monoclinic InGaAl2N4 (Pm, #6) | HSE06@PBE | calculated smallest direct gap: 2.958 eV